First-principles data

When the 197Au Mössbauer effect in Sn2Au2Ba [No. 139] is calculated with r²SCAN, the Au Mössbauer ΔE_Q is -0.52 mm/s, the principal component of the electric field gradient at the gold site is -4.88 ×10²¹ V/m² and the asymmetry parameter of the electric field gradient at Au is 0.00.
When UPm2Ca3N6 [No. 12] is calculated with r²SCAN (remark: 4f levels left out), the E_form (SOC) is -1.584 eV/atom.
We ran r²SCAN on Ti2MnGa [P4/mmm] and found that its mean spins by Hirshfeld partitioning (Mn) is 3.40 μB.
When the PtSeS/BiOBr vdW heterojunction is calculated with r2SCAN+rVV10, the interfacial dipole step ΔV is 0.098 eV.
We ran r2SCAN+rVV10 on BiTm2K3Se6 [No. 12] (remark: 4f levels left out) and found that its theoretical E_gap with SO coupling is 2.32 eV and its theoretical lowest direct bandgap including spin-orbit interaction is 2.35 eV.
When the point defect Nb_{Ti} in titanium tetrafluoride [No. 62] (site 4c at 0.07 0.25 0.14, in the growth that favours it most) is calculated with r2SCAN+rVV10 with HSE06 band edges (remark: further charges may be stable), the formation energy E_f of the defect with charge +1 for a Fermi level at the top of the valence band is -4.93 eV and the formation energy E_f of the defect with charge 0 for a Fermi level at the top of the valence band is 0.53 eV.
When AuAgPt2 [No. 99] is calculated with r²SCAN, the principal component of the electric field gradient at the gold site is 2.68 ×10²¹ V/m², the asymmetry parameter of the electric field gradient at Au is 0.00, the unsigned quadrupole coupling constant (QCC) of Au is 35.5 MHz and the highest NQR transition frequency for Au is 17.7 MHz.
When Rb6AlS4 [P63mc] is calculated with r2SCAN+rVV10, the ΔH_f is -1.31 eV/atom.
When LiTa3O8 [C2/c] is calculated with r²SCAN, the valence-band Fröhlich constant is 3.75, the hole polaron binding energy is 328 meV and the hole polaron effective mass is 8.0 m_e.
We ran HSE06 + SOC on positive charge carriers (holes) in BiSb3Te6 [No. 166] and found that its Seebeck coefficient (1e+21 cm⁻³ doping, 900 K) is 83 μV/K.
When ZnIn2Te3S [P1] is calculated with r2SCAN+rVV10, the rms displacement of Te along the a axis at 298 K is 0.118 angstrom, the r.m.s. amplitude of vibration of tellurium parallel to the b axis at 298 K is 0.117 angstrom, the rms vibrational amplitude of tellurium in the c direction at 298 K is 0.116 angstrom, the rms displacement of S along the a axis at 298 K is 0.121 angstrom, the r.m.s. amplitude of vibration of sulfur parallel to the b axis at 298 K is 0.123 angstrom and the rms vibrational amplitude of sulfur in the c direction at 298 K is 0.118 angstrom.
When Al3Ni2Co [No. 123] is calculated with r2SCAN + SOC, the orbital moment of Co for c-axis magnetisation is 0.022 μB and the μ_orb of Co (spins ∥ a) is 0.030 μB.
We ran HSE06 + SOC on the GaN/Al0.8125In0.1875N heterojunction on a (0001) Al0.8125In0.1875N substrate (remark: this method failed a lab check: barrier for holes) and found that its ΔE_v (first layer relative to the second layer) is 0.383 eV.
We ran HSE06 on the point defect N_{Sb} in GaNi2Ti2Sb [No. 122] and found that its (0/−) acceptor level above the valence band is 0.30 eV and its (0/−) acceptor level below the conduction band is 0.41 eV.
When positive charge carriers (holes) in CaSb2Te4 [No. 166] is calculated with r2SCAN + SOC (remark: The undoped crystal's own electrons and holes change the coefficient by 10 μV/K or more up to 10¹⁸ per cm³ at 600 K and up to 10¹⁹ at 900 K, and the second set's often at heavier doping and lower temperature too. Those values, of which some even have their sign reversed, hang on the gap, and on giving electrons and holes the same relaxation time. r2SCAN usually makes a gap too narrow. HSE06 gives these bands a gap of 0.53 eV), the Seebeck coefficient (1e+18 cm⁻³ doping, 900 K) is -25 μV/K.
We ran r2SCAN + SOC on Au6Pd5Fe [No. 71] and found that its μ_orb of Fe (spins ∥ a) is 0.006 μB and its μ_orb of Fe (spins ∥ b) is 0.052 μB.
We ran r²SCAN on In2Ba7P [No. 15] and found that its principal component of the electric field gradient at the indium site is -2.94 ×10²¹ V/m², its asymmetry parameter of the electric field gradient at In is 0.94, its unsigned quadrupole coupling constant (QCC) of In is 54.9 MHz, its highest NQR transition frequency for In is 8.47 MHz, its principal component of the electric field gradient at the phosphorus site is 3.30 ×10²¹ V/m² and its asymmetry parameter of the electric field gradient at P is 0.45.
When BiHg2K2 [No. 71] is calculated with r2SCAN+rVV10, the unsigned quadrupole coupling constant (QCC) of Hg is 362 MHz and the highest NQR transition frequency for Hg is 182 MHz.
When CoSc3 [No. 63] is calculated with r²SCAN, the mean Bader basin volume V_Bader of Co is 31.2 Å3.
When AlCu3Y4 [No. 25] is calculated with r²SCAN, the site-projected magnetic moment of Al is 0.01 μB.
When the 193Ir Mössbauer spectrum of LaIrPtSn2 [P4/nmm] is calculated with r²SCAN, the Ir Mössbauer ΔE_Q is -0.15 mm/s, the principal component of the electric field gradient at the iridium site is -0.94 ×10²¹ V/m² and the asymmetry parameter of the electric field gradient at Ir is 0.00.
We ran r²SCAN on PtPd4Ni [No. 12] and found that its mean Bader basin volume V_Bader of Ni is 10.7 Å3, its mean Bader basin volume V_Bader of Pd is 14.8 Å3 and its mean Bader basin volume V_Bader of Pt is 16.9 Å3.
When UNi2Cs2S4 [No. 12] is calculated with r²SCAN, the orbital-resolved DOS at E_F for Ni 3d (eV⁻¹ per Ni atom) is 1.06, the orbital-resolved DOS at E_F for U 6d (eV⁻¹ per U atom) is 0.22, the orbital-resolved DOS at E_F for U 5f (eV⁻¹ per U atom) is 0.91 and the orbital-resolved DOS at E_F for S 3p (eV⁻¹ per S atom) is 0.13.
We ran r²SCAN on the 193Ir Mössbauer effect in In5IrBa [No. 123] and found that its Ir Mössbauer ΔE_Q is -0.25 mm/s, its principal component of the electric field gradient at the iridium site is -1.59 ×10²¹ V/m² and its asymmetry parameter of the electric field gradient at Ir is 0.00.
When GaPtNb [No. 194] is calculated with r²SCAN, the principal component of the electric field gradient at the platinum site is 11.6 ×10²¹ V/m² and the asymmetry parameter of the electric field gradient at Pt is 0.00.
We ran r²SCAN on AuGeSi [No. 38] and found that its principal component of the electric field gradient at the gold site is 45.2 ×10²¹ V/m², its asymmetry parameter of the electric field gradient at Au is 0.90, its unsigned quadrupole coupling constant (QCC) of Au is 598 MHz and its highest NQR transition frequency for Au is 337 MHz.
When NiHg2Cs2Br8 [No. 12] is calculated with r2SCAN+U+rVV10, the valence-band separation E_v1 − E_v2 within the VBM spin channel is 0.30 eV.
When AuV5 [No. 65] is calculated with r²SCAN, the principal component of the electric field gradient at the gold site is 28.0 ×10²¹ V/m², the asymmetry parameter of the electric field gradient at Au is 0.41, the unsigned quadrupole coupling constant (QCC) of Au is 371 MHz and the highest NQR transition frequency for Au is 190 MHz.
When PuCl2F [No. 160] is calculated with r2SCAN+rVV10 shifted to the HSE06 gap, the long-wavelength refractive index is 1.78, the ε_inf is 3.16, the real part of the complex refractive index at 589 nm is 1.80, the birefringence Δn at long wavelengths is 0.046, the birefringence at 589 nm is 0.054 and the V-number is 38.
We ran r2SCAN+U on rock-salt samarium monosulfide [No. 225] (4f electrons in the valence) and found that its m_spin(Sm) is 5.87 μB.
We ran r2SCAN+rVV10 on InCs9O4 [No. 140] and found that its ΔH_f is -1.10 eV/atom.
When Pt2Nb8Ta3 [No. 2] is calculated with r²SCAN, the principal component of the electric field gradient at the platinum site is 3.55 ×10²¹ V/m² and the asymmetry parameter of the electric field gradient at Pt is 0.80.